Calculated properties

transition-state theory on PBEsol with r²SCAN+rVV10's prefactor predicts that isolated Al(ads) at step B (triangular microfacet) of Zn(0001) (remark: the same calculation in r2SCAN+rVV10 missed its lab check on barriers; the adatom is metastable, as it's lower once it enters or rearranges the surface) has a hop frequency per pathway along the bottom of the step at 25 °C of 1.8e+09 s⁻¹, a hop frequency per pathway along the bottom of the step at 100 °C of 8.3e+09 s⁻¹, a hop frequency per pathway along the bottom of the step at 250 °C of 4.9e+10 s⁻¹ and a hop frequency per pathway along the bottom of the step at 400 °C of 1.3e+11 s⁻¹.

transition-state theory on r²SCAN+rVV10 with PBEsol's prefactor gives isolated Ir(ads) at step B (triangular microfacet) of Zr(0001) (remark: this method missed its lab check on barriers; the slab's magnetism may be an artefact; only a scale, as the barrier is under 3 kT) a hop frequency per pathway along the bottom of the step at 400 °C of 1.3e+11 s⁻¹.